Computed values

[Stillinger-Weber (force field)] Hg4SSe3 in P-4m2, No. 115: bulk modulus B = 55 GPa
[PET-MAD-S 1.6 (machine-learned potential)] In3RhZr3Ge2 in P-62m, No. 189 (remark: doubtful: the cell is unstable against strain in DFT): bulk modulus B = 112 GPa
[DFT-LDA] Sn2GeSi in P-4m2, No. 115: bulk modulus B = 59 GPa
[SevenNet-l3i5 (machine-learned potential)] Pb3Co2Mn in Cmmm, No. 65: bulk modulus B = 87 GPa
[PET-OMat-S (machine-learned potential)] AgMo3 in P2/m, No. 10: bulk modulus B = 181 GPa
[GGA-PBEsol] Ag2BeBr4 in I-42m, No. 121: bulk modulus B = 18 GPa
[GGA-PBEsol] Sn2PbCaTe4 in P2/m, No. 10: bulk modulus B = 45 GPa
[SevenNet-l3i5 (machine-learned potential)] ZnCdMnO3 in P-3m1, No. 164 (remark: not the ground state): bulk modulus B = 142 GPa
[GGA-PBEsol] YNi3Cu2 in P6/mmm: bulk modulus B = 155 GPa
[GGA-PBEsol] Zn2AgLa in R3m, No. 160: bulk modulus B = 68 GPa
[PET-OMAD-S (machine-learned potential)] Ca2Cs2AsSb in P4mm, No. 99: bulk modulus B = 19 GPa
[PET-OMAD-S (machine-learned potential)] IrZrSb in F-43m, No. 216: bulk modulus B = 172 GPa
[GGA-PBEsol] BeCdSn2Sb4 in I-42m: bulk modulus B = 47 GPa
[PET-OMat-S (machine-learned potential)] AgCo2Ti2 in Immm, No. 71: bulk modulus B = 144 GPa
[PET-OMat-S (machine-learned potential)] Al5Ga2P7 in Imm2, No. 44: bulk modulus B = 80 GPa
[GGA-PBEsol] Sc2NiAs in Amm2: bulk modulus B = 112 GPa
[GGA-PBEsol] MgHg2SeTe2 in Cm, No. 8: bulk modulus B = 42 GPa
[GGA-PBEsol] ZnTi3C2 MAX phase: bulk modulus B = 157 GPa
[MACE-MPA-0 (machine-learned potential)] Sn3Si3N8 in R-3m, No. 166: bulk modulus B = 196 GPa
[r2SCAN meta-GGA] alpha-CdSO4, at 8 GPa: bulk modulus B = 121 GPa
[PET-OMAD-S (machine-learned potential)] Ga3La in Pmmn, No. 59: bulk modulus B = 74 GPa
[MACE-MPA-0 (machine-learned potential)] Ru2W2GeSi7 in P4mm, No. 99: bulk modulus B = 215 GPa
[HSE06 hybrid DFT] ScGaLi2O4 in P2/m, No. 10: bulk modulus B = 127 GPa
[SevenNet-0 (machine-learned potential)] BaAuAl2Ge in I4mm: bulk modulus B = 54 GPa
[PET-MAD-S 1.6 (machine-learned potential)] Sr4N2HCl in R-3m: bulk modulus B = 46 GPa
[HSE06 hybrid DFT] SrAg2Sn3 in P6/mmm: bulk modulus B = 53 GPa
[SevenNet-0 (machine-learned potential)] Y3CoAl3Si2 in P-62m: bulk modulus B = 86 GPa
[PET-MAD-S 1.6 (machine-learned potential)] InAg3Sr2 in Cm, No. 8: bulk modulus B = 40 GPa
[PET-OMAD-S (machine-learned potential)] BaYAgSTeSe in Cmc21: bulk modulus B = 47 GPa
[GGA-PBEsol] Ga3AuSc2 in P3m1, No. 156: bulk modulus B = 98 GPa
[MACE-MPA-0 (machine-learned potential)] In4AuNiCa2 in Amm2, No. 38: bulk modulus B = 49 GPa
[HSE06 hybrid DFT] AlW4Ge in I422, No. 97: bulk modulus B = 272 GPa